DFT-LDA run on Ti₃NiAg₂Al₁₅ (#8) finished: density of states within about 0.4 eV of the Fermi level = 0.501 states/eV per atom
EAM (force field) run on Pd₄AuCu (#123) finished: volume = 14.7 Å³/atom